Calculated properties

Ta2VSi2 (P4/mbm) by PET-OMAD-S (machine-learned potential) -> lowest q = 0 optical phonon frequency ν_opt (minus sign if imaginary) 79.50 cm-1
Hf2GaN (R3m) by OFR2 -> ΔEf -1.25 eV per atom
KNaCs2Se2 (P4mm) by SevenNet-l3i5 (machine-learned potential) (remark: without LO-TO splitting) -> top zone-centre optical mode 195 cm-1
K2RbTlI4 (P2/m) by GGA-PBEsol (remark: doubtful) -> electron effective mass 0.49 m_0